Computed values

Magnéli phase V4O7 (112) | DFT-r2SCAN | E_surf: 0.99 J m⁻²
Ca7Ta12SiO38 (12-32) in R3 | DFT-r2SCAN | E_surf: 0.83 J m⁻²
LiPd6Ge in Fm-3m, (110) surface | DFT-r2SCAN | E_surf: 1.45 J m⁻²
Ti2MoIr (211) in Fm-3m | r2SCAN+rVV10 | E_surf: 3.17 J m⁻²
Ag2BeSiSe4 (103) in I-4 | DFT-r2SCAN | E_surf: 0.45 J m⁻²
MgInGaO4 (11-23) in R3m | DFT-r2SCAN | E_surf: 1.58 J m⁻²
Lu8Y7MnO24 (110) in C2/m | DFT-r2SCAN | E_surf: 1.04 J m⁻²
RbSr(CO3)F (10-10) in P-6m2 | DFT-r2SCAN | E_surf: 0.43 J m⁻²
Fe7Al12 (001) in P-1 | DFT-r2SCAN | E_surf: 1.83 J m⁻²
Sc3Ir2Ge3 (041) in Cmcm | DFT-r2SCAN | E_surf: 1.34 J m⁻²
BaPo (100) in Fm-3m | DFT-r2SCAN | E_surf: 0.27 J m⁻²
Mg14AlSb (10-10) in P-6m2 | DFT-r2SCAN | E_surf: 0.64 J m⁻²